{"compound": "Hf4NbC2N3", "space_group": "C2/m", "system": "neutral N vacancy (next to 6 Hf), 30-atom cell, from the pure elements", "method": "PET-MAD-S 1.6 (machine-learned potential)", "ΔE_f [eV]": 3.62}
{"compound": "ZrBi", "space_group": "P2_13, #198", "system": "neutral Zr self-interstitial, calculated in a cell of 32 atoms", "method": "r2SCAN+D3(BJ)-ATM+SOC", "DOS near E_F (about ±0.4 eV) [states/eV per atom]": 0.544}